Computed values

Al3 Fe4 Ge1 (space group Im-3m)
functional: DFT-PBEsol
ΔHf: -0.34 eV atom⁻¹

inverse perovskite rubidium auride oxide
functional: DFT-PBEsol
speed of sound (longitudinal, polycrystalline): 2.567 km/s
aggregate shear-wave velocity VS: 1.456 km/s
θD from elastic constants: 150.5 K

Si4 W3 (space group I4/mmm), shear strain of +3.38% between the [110] and [001] directions
functional: hybrid DFT (HSE06)
density of states within about 0.2 eV of the Fermi energy: 0.161 states/eV per atom
ΔE vs. the undeformed cell: 11.52 meV atom⁻¹
shear stress component: 7.980 GPa

Ag2 F1 O2 Rh1 (space group P-3m1)
functional: DFT (r2SCAN)
ΔHf: -0.78 eV atom⁻¹

Co4Al3Ge (space group P4/mmm), -2% biaxial strain in the (001) plane
functional: DFT (r2SCAN)
density of states within about 0.2 eV of the Fermi energy: 0.293 states/eV per atom
spin polarisation in the vicinity of the Fermi level: 51.55 %
maximum site-projected spin moment: 0.764 μ_B
ΔE vs. the undeformed cell: 8.767 meV atom⁻¹
average in-plane stress (σxx + σyy)/2 (tensile > 0): -6.250 GPa

Bi1 Cu1 In1 (space group P6_3mc)
functional: hybrid DFT (HSE06)
density of states within about 0.2 eV of the Fermi energy: 0.374 states/eV per atom
Hill shear modulus: 17.62 GPa
polycrystalline Young's modulus (Hill): 47.79 GPa
elastic modulus C11: 79.45 GPa
elastic modulus C12: 46.37 GPa
elastic modulus C13: 46.12 GPa

Si3GeTe4I4 (space group P1), -1.5% biaxial strain in the (010) plane
functional: r2SCAN+D3(BJ)
longest I bond length in the first coordination shell: 2.526 Å
εzz (z normal to the (010) plane): 0.569 %

Co3N (tricobalt nitride) (space group P6_322)
functional: OFR2
calculated electronic band gap: 0.00 eV